First-principles data

Compound, Symmetry, Functional, Result
AgMgPt2O6, Cmmm, r2SCAN, spin polarisation of a current along its best direction 0.0 %; largest altermagnetic splitting 0.00 eV; mean altermagnetic splitting 0.000 eV
SrCrF4, I4/mcm, r2SCAN+U, spin polarisation of a current along its best direction 0.0 %; largest altermagnetic splitting 0.00 eV; mean altermagnetic splitting 0.000 eV; lead of the best altermagnetic order over the best other -2.1 meV per magnetic atom
Tl2FePd3S6, P-3m1, r2SCAN, spin polarisation of a current along its best direction 0.0 %; largest altermagnetic splitting 0.00 eV; mean altermagnetic splitting 0.000 eV
NaMn2SbTe, P1, r2SCAN+rVV10, spin polarisation of a current along its best direction 0.0 %; largest altermagnetic splitting 0.00 eV; mean altermagnetic splitting 0.000 eV